DFT results

* Au2CuIn (space group P4/mmm): PBEsol (remark: without LO-TO splitting) top optical phonon 163 cm-1
* In3Al2As5 (space group R-3m): MS1 density of states within about 0.2 eV of the Fermi level 0.502 states/eV per atom
* I2Br (space group C2), -0.5% uniaxial deformation along [100]: evGW0@r2SCAN (remark: doubtful: the step to a band edge, which was taken from another method's bands, may not hold here) calculated band gap 2.78 eV
* AgGeBi2Te4 (space group P2/m), external pressure of 2 GPa: r2SCAN volume 28.7 Å³/atom
* MoSeTe (space group Cm), -1.5% biaxial strain in the (100) plane: LDA (remark: doubtful) mean electron mass 0.47 m_e
* Zr8SiC3 (space group R-3m): PBEsol density of states within about 0.4 eV of the Fermi level 0.562 states/eV per atom
* TaRu2 (space group P6422): PET-MAD-S 1.6 (machine-learned potential) energy of formation -0.13 eV/atom
* Ti3MnPd4 (space group P4/mmm), -1.6% equibiaxial strain in (001): r2SCAN strain normal to the (001) plane 2.395 %
* Mo2STe3 (space group P-3m1), P3m1 ordered phase, 14% dissimilar pairs: LDA (remark: doubtful: a label or description may not fit the structure that was computed) energy relative to the P3m1 order with 22% unlike pairs 4.413 meV/atom
* MgAl2SiO6 (space group R-3): PBEsol energy of formation -2.91 eV/atom
* CTe2 (space group Pbcn), at 1 GPa: PET-OMat-S+D3(BJ) (machine-learned potential) volume 27.5 Å³/atom
* Ge2ZrSnO6 (space group Pm): MS1 hole mass (harmonic mean over directions) 1.912 m_e